C4H4O2N2 (P2_1/c, no. 14)
functional: r²SCAN+rVV10
modulus of the nitrogen nuclear quadrupole coupling e²Qq/h: 1.70 MHz
position of the highest-frequency peak in the nitrogen NQR spectrum: 1.37 MHz

C3H10Cl5Hg2N (P-1, no. 2)
functional: r²SCAN+rVV10
V_zz(N): -1.53 ×10²¹ V/m²
N-site field-gradient asymmetry parameter: 0.11
modulus of the nitrogen nuclear quadrupole coupling e²Qq/h: 0.758 MHz
position of the highest-frequency peak in the nitrogen NQR spectrum: 0.588 MHz

Cs1 H4 K1 Zn1 (Cmcm, no. 63)
functional: r²SCAN+SOC
valence-band spin splitting Δ_v: 0.00 meV
valence-band linear Rashba/Dresselhaus spin-splitting coefficient: 0.00 eV Å
conduction-band spin splitting: 0.00 meV
spin-splitting parameter α of the conduction band: 0.00 eV Å

Ag1 Au2 La1 (Pmmn, no. 59)
functional: DFT (r2SCAN)
avg. Bader vol. (La): 20.8 Å3
avg. Bader vol. (Ag): 20.2 Å3
avg. Bader vol. (Au): 24.9 Å3

Br2 Mn1 (P-3m1, no. 164)
functional: r²SCAN+U+rVV10
T_ord (mean field): 13 K
θ_CW: 5.5 K
measured: Curie-Weiss temperature -2 K (fit 70-180 K)

Sb1 Se4 Sn2 (Fdd2, no. 43)
functional: hybrid DFT (HSE06)
calculated E_gap with SO coupling: 0.00 eV

C10H7CuN7O (P-1)
functional: hybrid DFT (HSE06)
calculated minimum direct energy gap: 3.80 eV

Co1 La1 Sr1 Y2 (P4/mmm, no. 123)
functional: DFT (r2SCAN)
Sr 4d partial density of states at the Fermi level per eV per Sr atom: 0.62
La 5d partial density of states at the Fermi level per eV per La atom: 0.72
La 4f partial density of states at the Fermi level per eV per La atom: 0.11
Y 4d partial density of states at the Fermi level per eV per Y atom: 0.90
Co 3d partial density of states at the Fermi level per eV per Co atom: 0.29